DFT results

DFT (r2SCAN) gives rhombohedral Cs₄YAc₃O₈ in R-3m an electron density of states mass of 0.91 m_e, an effective density of conduction states at 300 K of 2.2e+19 per cm³, a distance to the next conduction band of 0.00 eV, a hole mass of 1.4 m_e, a hole density of states mass of 2.3 m_e and an effective density of valence states at 300 K of 8.6e+19 per cm³.